Compound; Symmetry; Case; Theory; Remark; Transverse orbital magnetoresistance ratio averaged over three axes for field times mean free path of 100 T nm [%]; Transverse orbital magnetoresistance ratio averaged over three axes for field times mean free path of 1000 T nm [%]; Ordinary (orbital) longitudinal magnetoresistance averaged over three axes at a field–mean-free-path product of 100 T nm [%]; Ordinary (orbital) longitudinal magnetoresistance averaged over three axes at a field–mean-free-path product of 1000 T nm [%]
L10 PdZn; P4/mmm; r²SCAN geometry; r2SCAN + spin-orbit coupling + Boltzmann transport with a constant mean free path; not checked against measurements; 0.67; 20; 0.12; 2.8
LaNi2Al3; Cmcm; r2SCAN-relaxed structure, c < b < a; LAK + Boltzmann transport with a constant mean free path; not checked against measurements; 1.9; 52; 1.1; 17
CaPb; P4/mmm; r²SCAN geometry; PBEsol + Boltzmann transport with a constant mean free path; "not checked against measurements; the lattice has imaginary phonons at 295 K in one or more functionals"; 1.3; 30; 0.39; 10
B2 LuIr; Pm-3m; r2SCAN structure; r2SCAN + Boltzmann transport with a constant mean free path; not checked against measurements; 5.6; 94; 0.38; 2.3
LaRhSi; P213; r²SCAN geometry; r2SCAN + spin-orbit coupling + Boltzmann transport with a constant mean free path; not checked against measurements; 1.2; 46; 0.28; 6.3
LaZnGa; P63/mmc; r²SCAN geometry; PBEsol + Boltzmann transport with a constant mean free path; not checked against measurements; 2.2; 74; 0.65; 12
skutterudite BaRu4Sb12; -; r²SCAN geometry; LAK + Boltzmann transport with a constant mean free path; not checked against measurements; 3.1; 68; 1.2; 15
Nb4CoP; P4/mcc; r²SCAN geometry; r2SCAN + spin-orbit coupling + Boltzmann transport with a constant mean free path; not checked against measurements; 3.9; 100; 1.6; 22
RhGa3; P42/mnm; r²SCAN geometry; r2SCAN + spin-orbit coupling + Boltzmann transport with a constant mean free path; not checked against measurements; 2.6; 89; 0.81; 14
Li2AgSn; F-43m; r²SCAN geometry; r2SCAN + Boltzmann transport with a constant mean free path; not checked against measurements; 0.64; 22; 0.58; 17
TaSe3; P21/m; at the r2SCAN equilibrium geometry, lattice constants ordered b < a < c; PBEsol + Boltzmann transport with a constant mean free path; "not checked against measurements; without dispersion, so weakly bound layers or chains may lie too far apart"; 3.7; 110; 1.9; 35
BaRh2Ge2; I4/mmm; r²SCAN geometry; LAK + Boltzmann transport with a constant mean free path; not checked against measurements; 0.84; 20; 0.23; 5.6
HfCuSiAs; P4/nmm; r2SCAN structure; LAK + Boltzmann transport with a constant mean free path; not checked against measurements; 2.6; 100; 1.6; 48
MgPd5P; P4/mmm; r²SCAN geometry; r2SCAN + Boltzmann transport with a constant mean free path; not checked against measurements; 1.5; 36; 0.48; 9.7
Zr3Ga5; Cmcm; r2SCAN structure, axes b < a < c; LAK + Boltzmann transport with a constant mean free path; not checked against measurements; 2.9; 58; 1.3; 22
LiCu2Sn; P63/mmc; r²SCAN geometry; r2SCAN + Boltzmann transport with a constant mean free path; not checked against measurements; 1.2; 23; 0.37; 6.6